[optB88-vdW] AgCuRu2 (Pmmm), lattice fixed to that of Ru2IrAg: electronic density of states near the Fermi level (within about 0.2 eV) = 1.578 states/eV per atom, Fermi velocity averaged over the Fermi surface = 2.461 10⁵ m/s
[DFT-PBEsol] ordered Ge0.125Si0.875 (R3), lattice fixed to that of SnSi7: electronic density of states near the Fermi level (within about 0.2 eV) = 0.147 states/eV per atom
[GFN1-xTB (tight binding)] Ge3Si2C (P3m1): electronic density of states near the Fermi level (within about 0.2 eV) = 0.132 states/eV per atom, GH = 18.01 GPa, VRH Young's modulus = 50.49 GPa, elastic stiffness constant C11 = 102.4 GPa, elastic stiffness constant C12 = 90.68 GPa, elastic stiffness constant C13 = 55.31 GPa
[DFT-PBEsol] tantalum monoarsenide (P-62m): electronic density of states near the Fermi level (within about 0.2 eV) = 0.439 states/eV per atom